DFT results

[a collision-limit estimate on ωB97M-V//PBE0-D3(BJ) with Lindemann falloff] gas-phase reaction Al(CH3)2Cl → Al(CH3)Cl + CH3 (remark: not checked against measurements): upper bound on the rate constant as log10(k/s⁻¹), 300 °C, 100 Pa N₂ = -14.7